First-principles data

| formula | system | functional | remark | result |
|---|---|---|---|---|
| adsorbate-free amorphous InGaZnO₄ | etch step *ZnBr + HBr(g) → *ZnBr-Br + H (on 1 O) (HBr splitting its H-Br bond; once the site has reacted with 1 HBr), at a site with one Zn that starts bonded to O at 1.95, O at 2.03, O at 2.04 and Br at 2.41 Å, 1.16 nm² cell | r2SCAN+rVV10 | one patch of a glass that a learned potential made | change in the cell's outward dipole (with the products adsorbed, from the surface before the step) -0.19 e Å |
| surface reaction Al(CH₃)I_ads → Al(CH₃)_ads + I_ads on Al₃Sc(111), Al/Sc termination | - | rev-vdW-DF2 | this method missed its lab check | activation barrier from the adsorbed reactant 0.05 eV |
| H_i near the a-HfO₂/a-In₃GaZn₂O₈ interface | 6.2 Å into the amorphous HfO2 from interface 2, bonded to 1 O at charge +1, bonded to 3 Hf at charge -1 | HSE06 | one site in one model; the H stays a proton, with its electrons on the stack's own atoms; a charge may be bound only by the small cell | net spin moment (charge state 0) 1 μB; length of the H atom's shortest bond, to O (charge state 0) 1.045 Å; intrinsic atomic orbital (IAO) charge of the H atom (charge state 0) 0.22 e; largest Hirshfeld spin of one atom, on Hf (charge state 0) 0.24 μB |
| bare Mo(110) | reaction Hf(NEtMe)4 → Hf(NEtMe)3* + NEtMe* (Hf(NEtMe)4 = tetrakis(ethylmethylamido)hafnium), 1.12 nm² cell | optB88-vdW//r2SCAN+rVV10 | r2SCAN+rVV10 missed its lab check on barriers; an unconfirmed saddle; crowded by its periodic images | activation barrier (from the adsorbed state) 0.60 eV; transition-state energy (relative to the separated reactants) -2.62 eV |